First-principles data

RbZnInCl6 in P-31c, No. 163 by r2SCAN+rVV10 → 5p orbital population per In atom (occupied states) 1.4, 3p orbital population per Cl atom (occupied states) 5.6, occupied Cl 3p band center relative to the valence band maximum -1.21 eV
Zr2Rh5Ge in Pbam, No. 55 by r²SCAN → 4d orbital population per Zr atom (occupied states) 2.9, occupied Zr 4d band centre relative to EF -3.23 eV, 4d orbital population per Rh atom (occupied states) 8.3, occupied Rh 4d band centre relative to EF -2.74 eV, 4s orbital population per Ge atom (occupied states) 1.3, occupied Ge 4s band centre relative to EF -9.77 eV
SrCoN3 in C2/m, No. 12 by r²SCAN → 3d orbital population per Co atom (occupied states) 7.3, occupied Co 3d band center relative to the valence band maximum -2.84 eV, 2p orbital population per N atom (occupied states) 3.6, occupied N 2p band center relative to the valence band maximum -5.46 eV
La2Pt6GaSi in Pmmn, No. 59 by r²SCAN → 4s orbital population per Ga atom (occupied states) 1.2, occupied Ga 4s band centre relative to EF -7.39 eV, 4p orbital population per Ga atom (occupied states) 2.3, occupied Ga 4p band centre relative to EF -3.59 eV, 3p orbital population per Si atom (occupied states) 2.8, occupied Si 3p band centre relative to EF -4.52 eV
C16H14F3N3O3 in P-1, No. 2 by r2SCAN+rVV10 → 2p orbital population per N atom (occupied states) 3.1, occupied N 2p band center relative to the valence band maximum -5.77 eV, 2p orbital population per F atom (occupied states) 5.0, occupied F 2p band center relative to the valence band maximum -6.60 eV
LaSc4Si4 in P212121 by r²SCAN → 3p orbital population per Si atom (occupied states) 3.2, occupied Si 3p band centre relative to EF -2.59 eV
Mn(NO3)2 in Pa-3, No. 205 by r2SCAN+U → 3d orbital population per Mn atom (occupied states) 5.1, occupied Mn 3d band center relative to the valence band maximum -2.33 eV, 2p orbital population per N atom (occupied states) 1.8, occupied N 2p band center relative to the valence band maximum -8.60 eV, 2p orbital population per O atom (occupied states) 4.5, occupied O 2p band center relative to the valence band maximum -4.10 eV
VCr2Fe in F-43m, No. 216 by r²SCAN → 3d orbital population per V atom (occupied states) 4.0, occupied V 3d band centre relative to EF -2.02 eV, 3d orbital population per Cr atom (occupied states) 5.1, occupied Cr 3d band centre relative to EF -2.48 eV, 3d orbital population per Fe atom (occupied states) 6.6, occupied Fe 3d band centre relative to EF -3.54 eV